Calculated properties

La₃Tl₃Se₂STe₃ (Cm, monoclinic) was studied in HSE06 (remark: doubtful: it includes the strain energy of another functional's geometry), where its energy relative to the composition-weighted average of LaTlSeTe and LaTlSTe in their R3m forms equals -0.216 meV per atom.